C5H11NO2S in P21 was studied in r2SCAN+rVV10, where its mean atoms-in-molecules (AIM) charge on C equals 0.37 e, its mean atoms-in-molecules (AIM) charge on H equals 0.18 e, its mean atoms-in-molecules (AIM) charge on O equals -1.28 e, its mean atoms-in-molecules (AIM) charge on N equals -1.18 e and its mean atoms-in-molecules (AIM) charge on S equals -0.04 e.